compound & case & functional & d$_{NN}$(H–O) [Å] & H–O stretching force constant for the nearest O atom [eV/Å²] & d(H–O) for the 2nd closest O atom [Å] & bond-stretching force constant between hydrogen and its 2nd closest oxygen atom [eV/Å²] & d(H–O) for the 3rd nearest O atom [Å] & k$_{stretch}$(H–O) for the 3rd nearest O [eV/Å²] \\
\hline
monoclinic hafnium(IV) oxide & H in an interstitial position, charge state +1 & PBEsol & 1.00 & 35.6 & 1.86 & -1.1 & 2.24 & -0.6 \\